Within HSE06, V2CP MAX phase is found to have a formation enthalpy of -0.8 eV per atom.